Computed values

CoCu₂SbO₅ (P2₁/c) by r2SCAN+U+rVV10 (remark: the magnetic order is undecided) → largest atomic moment 2.52 μB, magnetisation 0.22 T, lead of parallel spins over the best other order -17 meV per magnetic atom
NiZnLa₂S₆ (Pc) by r2SCAN+rVV10 (remark: the magnetic order is undecided) → largest atomic moment 1.32 μB, magnetisation 0.00 T, size of the spin polarisation at Fermi level 0.00 %
FeW (Cmmm) by r²SCAN → largest atomic moment 2.55 μB, magnetisation 0.00 T, size of the spin polarisation at Fermi level 0.00 %, lead of parallel spins over the best other order -44 meV per magnetic atom
CrAgO₄ (P4/n) by r2SCAN+U → largest atomic moment 0.35 μB, magnetisation 0.00 T, lead of parallel spins over the best other order -28 meV per magnetic atom